LAK gives In5AuNi2Pd2 (space group Pm, No. 6) (remark: doubtful) a density of states within about 0.2 eV of the Fermi level of 0.368 states/eV per atom.